Within DFT-r2SCAN, CaPt5Ga2 (No. 71) is found to have an interband ε_2 at 3 eV of 13 and an interband ε_2 at 5 eV of 5.2. Within DFT-r2SCAN, BaCa2Cu2Ge2 (No. 166) is found to have an interband ε_2 at 3 eV of 11 and an interband ε_2 at 5 eV of 5.8. Fe2PtCu (No. 65) was studied in DFT-r2SCAN, where its interband ε_2 at 0.5 eV equals 33, its interband ε_2 at 0.75 eV equals 31, its interband ε_2 at 1 eV equals 25, its interband ε_2 at 1.25 eV equals 27, its interband ε_2 at 1.5 eV equals 24 and its interband ε_2 at 2 eV equals 21. Within DFT-r2SCAN, LaRu2RhGa4 (No. 166) is found to have an interband ε_2 at 3 eV of 13 and an interband ε_2 at 5 eV of 6.9. Y3RhPt2Zn2Sn (No. 38) was studied in DFT-r2SCAN, where its interband ε_2 at 0.5 eV equals 101, its interband ε_2 at 0.75 eV equals 54, its interband ε_2 at 1 eV equals 32, its interband ε_2 at 1.25 eV equals 24, its interband ε_2 at 1.5 eV equals 15 and its interband ε_2 at 2 eV equals 12. Sc6GaAs2Se3 (C2/m) was studied in DFT-r2SCAN, where its interband ε_2 at 3 eV equals 8.5 and its interband ε_2 at 5 eV equals 8.6. Within DFT-r2SCAN, Cu2RhSn (No. 123) is found to have an interband ε_2 at 0.5 eV of 23, an interband ε_2 at 0.75 eV of 29, an interband ε_2 at 1 eV of 26, an interband ε_2 at 1.25 eV of 18, an interband ε_2 at 1.5 eV of 15 and an interband ε_2 at 2 eV of 13. Within DFT-r2SCAN, ScAu5 (No. 189) is found to have an interband ε_2 at 3 eV of 16 and an interband ε_2 at 5 eV of 7.1. Ca3AuGa3Sn2 (P-62m) was studied in DFT-r2SCAN, where its interband ε_2 at 0.5 eV equals 8.1, its interband ε_2 at 0.75 eV equals 12, its interband ε_2 at 1 eV equals 33, its interband ε_2 at 1.25 eV equals 58, its interband ε_2 at 1.5 eV equals 33 and its interband ε_2 at 2 eV equals 34. Within DFT-r2SCAN, Y3Zn4Si2 (No. 12) is found to have an interband ε_2 at 0.5 eV of 41, an interband ε_2 at 0.75 eV of 23, an interband ε_2 at 1 eV of 22, an interband ε_2 at 1.25 eV of 26, an interband ε_2 at 1.5 eV of 22 and an interband ε_2 at 2 eV of 14. Cu7Ag (P-1) was studied in DFT-r2SCAN, where its interband ε_2 at 0.5 eV equals 7.5, its interband ε_2 at 0.75 eV equals 2.0, its interband ε_2 at 1 eV equals 0.81, its interband ε_2 at 1.25 eV equals 0.42, its interband ε_2 at 1.5 eV equals 0.29 and its interband ε_2 at 2 eV equals 7.0. Within DFT-r2SCAN, BaCuZn3 (No. 63) is found to have an interband ε_2 at 3 eV of 11 and an interband ε_2 at 5 eV of 4.1. ScZrFeCo (No. 99) was studied in DFT-r2SCAN, where its interband ε_2 at 0.5 eV equals 19, its interband ε_2 at 0.75 eV equals 26, its interband ε_2 at 1 eV equals 32, its interband ε_2 at 1.25 eV equals 32, its interband ε_2 at 1.5 eV equals 30 and its interband ε_2 at 2 eV equals 19. Within DFT-r2SCAN, LaPt2Al4Si (No. 129) is found to have an interband ε_2 at 3 eV of 11 and an interband ε_2 at 5 eV of 8.0. Within DFT-r2SCAN, Y2RuPt (P4/mmm) is found to have an interband ε_2 at 3 eV of 9.5 and an interband ε_2 at 5 eV of 8.6. Within DFT-r2SCAN, Zr4BiSbAs2 (No. 187) is found to have an interband ε_2 at 0.5 eV of 54, an interband ε_2 at 0.75 eV of 40, an interband ε_2 at 1 eV of 32, an interband ε_2 at 1.25 eV of 28, an interband ε_2 at 1.5 eV of 20 and an interband ε_2 at 2 eV of 17. Within r²SCAN+rVV10, Ca3Pt (Cmcm) is found to have an interband ε_2 at 3 eV of 3.4 and an interband ε_2 at 5 eV of 4.4. ZrCu2 (No. 63) was studied in DFT-r2SCAN, where its interband ε_2 at 3 eV equals 12 and its interband ε_2 at 5 eV equals 12. Zn4Ga4Al3 (No. 2) was studied in DFT-r2SCAN, where its interband ε_2 at 3 eV equals 10 and its interband ε_2 at 5 eV equals 1.8. Ag3Zn2 (No. 15) was studied in DFT-r2SCAN, where its interband ε_2 at 3 eV equals 6.2 and its interband ε_2 at 5 eV equals 3.5. ordered Ca3Ga0.5Al0.5 (No. 139) was studied in DFT-r2SCAN, where its interband ε_2 at 0.5 eV equals 67, its interband ε_2 at 0.75 eV equals 43, its interband ε_2 at 1 eV equals 27, its interband ε_2 at 1.25 eV equals 17, its interband ε_2 at 1.5 eV equals 11 and its interband ε_2 at 2 eV equals 5.1. Within r²SCAN+rVV10, La4Ag3Sb8 (I-42m) is found to have an interband ε_2 at 0.5 eV of 30, an interband ε_2 at 0.75 eV of 24, an interband ε_2 at 1 eV of 15, an interband ε_2 at 1.25 eV of 10, an interband ε_2 at 1.5 eV of 8.2 and an interband ε_2 at 2 eV of 10. ZrNbIr6 (No. 123) was studied in DFT-r2SCAN, where its interband ε_2 at 3 eV equals 32 and its interband ε_2 at 5 eV equals 13. Sc2GaAs (No. 63) was studied in DFT-r2SCAN, where its interband ε_2 at 0.5 eV equals 21, its interband ε_2 at 0.75 eV equals 9.4, its interband ε_2 at 1 eV equals 12, its interband ε_2 at 1.25 eV equals 13, its interband ε_2 at 1.5 eV equals 15 and its interband ε_2 at 2 eV equals 18. Within DFT-r2SCAN, ScHfNb2C4 (No. 160) is found to have an interband ε_2 at 3 eV of 12 and an interband ε_2 at 5 eV of 11. Within DFT-r2SCAN, Zn5Al (No. 38) is found to have an interband ε_2 at 3 eV of 11 and an interband ε_2 at 5 eV of 1.5. Within DFT-r2SCAN, CaScPdPt (No. 216) is found to have an interband ε_2 at 0.5 eV of 50, an interband ε_2 at 0.75 eV of 23, an interband ε_2 at 1 eV of 29, an interband ε_2 at 1.25 eV of 21, an interband ε_2 at 1.5 eV of 14 and an interband ε_2 at 2 eV of 9.7. Within DFT-r2SCAN, Ni5SiB (No. 123) is found to have an interband ε_2 at 0.5 eV of 56, an interband ε_2 at 0.75 eV of 47, an interband ε_2 at 1 eV of 37, an interband ε_2 at 1.25 eV of 42, an interband ε_2 at 1.5 eV of 37 and an interband ε_2 at 2 eV of 24. La2Ni4GaSn3 (No. 115) was studied in DFT-r2SCAN, where its interband ε_2 at 0.5 eV equals 67, its interband ε_2 at 0.75 eV equals 29, its interband ε_2 at 1 eV equals 23, its interband ε_2 at 1.25 eV equals 17, its interband ε_2 at 1.5 eV equals 15 and its interband ε_2 at 2 eV equals 12. BaNiAuP (P4/nmm) was studied in DFT-r2SCAN, where its interband ε_2 at 0.5 eV equals 49, its interband ε_2 at 0.75 eV equals 33, its interband ε_2 at 1 eV equals 13, its interband ε_2 at 1.25 eV equals 13, its interband ε_2 at 1.5 eV equals 12 and its interband ε_2 at 2 eV equals 8.9. Within DFT-r2SCAN, UPuFeIr (No. 216) is found to have an interband ε_2 at 3 eV of 19 and an interband ε_2 at 5 eV of 14. Ca2AgGa3 (No. 69) was studied in DFT-r2SCAN, where its interband ε_2 at 0.5 eV equals 42, its interband ε_2 at 0.75 eV equals 31, its interband ε_2 at 1 eV equals 21, its interband ε_2 at 1.25 eV equals 18, its interband ε_2 at 1.5 eV equals 19 and its interband ε_2 at 2 eV equals 17.